DFT results

Crystal  System  Method  Remark  Result
Ti_W in a-W36Si14N50  mean across local environments, one per site  DFT-r2SCAN  not checked against measurements; a learned potential made the glass  site-substitution energy against elemental bulk Ti and W -2.52 eV
Cu_Si defect 5.4 Å beneath the Sc-terminated (010) surface of ScSi  axes c < a < b  rev-vdW-DF2  this method missed its lab check on pure metals; run without spin, though it may be magnetic  substitution energy E_sub (Cu on the Si site, elemental solid reference states) 1.28 eV
single oxygen atom substituted into the rhodium lattice 1.2 Å beneath the (110) face  O displaced from the lattice site after relaxation  BEEF-vdW on rescaled rev-vdW-DF2 geometries  the same calculation in rev-vdW-DF2 missed its lab check on pure metals; metastable, as the impurity lies lower away from the site  substitutional formation energy E_f (μ_O from gaseous H2O minus H2, μ_Rh from bulk solid Rh) 1.73 eV; segregation energy E_seg with respect to the same type of site at a depth of 5.2 Å (negative if this site is favoured) -1.75 eV
Sb substituting for one Al atom at a depth of 2.1 Å in Al/Co-terminated CoAl(110)  -  r2SCAN+rVV10 on rescaled rev-vdW-DF2 geometries  the same calculation in rev-vdW-DF2 missed its lab check on pure metals; the slab may have a lower magnetic state  ΔE for host + SbH3(g) → host with Sb in place of one Al + 3/2 H2(g) + Al(s) 0.53 eV; segregation energy E_seg with respect to the same type of site at a depth of 4.1 Å (negative if this site is favoured) -0.45 eV